Simulation summary

Within EAM (force field), Co2Ni3Pd (C2/m) is found to have an incompressibility of 171 GPa. Within DFT (PBEsol), wurtzite SiGe (P63mc) is found to have a Voigt–Reuss–Hill shear modulus of 56.08 GPa, an aggregate Young's modulus Y (VRH) of 136.9 GPa, a single-crystal elastic constant C11 of 166.0 GPa, a single-crystal elastic constant C12 of 46.27 GPa, a single-crystal elastic constant C13 of 30.51 GPa and a single-crystal elastic constant C33 of 189.6 GPa. Al substituting for Sn (14-fold site) in Nb4Sn3 (I4/mmm) (1 in 15) was studied in HSE06 hybrid DFT, where its density of states N(E) averaged over approximately E_F ± 0.4 eV equals 0.424 states/eV per atom. Within HSEsol, CdCl6InTi(11-20) surface (P312) (6.6 Å film) is found to have a maximum local spin moment of 0.828 μB. Within PET-MAD-S 1.6 (machine-learned potential), NbTi2Zn (I4/mmm) is found to have an incompressibility of 115 GPa. Cl4Cs2Yb (I4/mmm) was studied in HSE06 hybrid DFT (remark: doubtful), where its computed bandgap equals 2.77 eV. La4PdPSe2 (P2/m) was studied in r2SCAN meta-GGA, where its density equals 6.228 g cm⁻³, its nearest-neighbor distance averaged over all atoms equals 3.010 Å, its lattice parameter a equals 7.469 Å, its b-axis lattice constant equals 4.272 Å, its c equals 7.501 Å and its conventional-cell β equals 108.6 degrees. Within DFT-LDA, an I-for-Te substitution (next to 3 Cu and 1 Sn) in Cu2SnTe3 (Cm) (1 in 15) is found to have a density of states N(E) averaged over approximately E_F ± 0.4 eV of 0.286 states/eV per atom. The neutral Ba vacancy (14-fold site) in Ba2N4TiZr (P4mm) (32-atom cell) was studied in DFT (PBEsol), where its computed widest band gap in the vicinity of the Fermi level equals 0.736 eV and its computed HOMO-LUMO gap equals 0.000 eV. ordered W0.1Mo0.9(1 0 1) surface (P4/mmm) (9.2 Å film) was studied in r2SCAN meta-GGA, where its WF equals 3.77 eV. Neutral antisite Ti on the Bi sublattice in Bi2CuTi4 (C2/c) (28-atom cell) was studied in r²SCAN+rVV10, where its density of states N(E) averaged over approximately E_F ± 0.4 eV equals 1.157 states/eV per atom. Within r2SCAN meta-GGA, neutral antisite Ni on the Pt sublattice in CoNi2Pt (P4/mmm) (32-atom cell) is found to have a mean outward relaxation of the nearest neighbours around the defect of -0.046 Å and a displacement d_max of the most displaced host atom of 0.047 Å. Sb substituting for Ta in TaRe3S4Te4 (R3m) (1 in 4) was studied in DFT (PBEsol), where its density of states N(E) averaged over approximately E_F ± 0.4 eV equals 0.405 states/eV per atom. Within r2SCAN meta-GGA, Mo8NbTa2(0 0 1) surface (C2/m) (6.8 Å film) is found to have a density of states N(E) averaged over approximately E_F ± 0.2 eV of 0.905 states/eV per atom. Within r²SCAN+D3(BJ), CsNbTe4Tl2 (I-42m) is found to have a computed bandgap of 1.69 eV. Ge2Si7Sn3 (P3m1) was studied in SCAN+rVV10, where its computed widest band gap in the vicinity of the Fermi level equals 0.328 eV and its computed HOMO-LUMO gap equals 0.328 eV.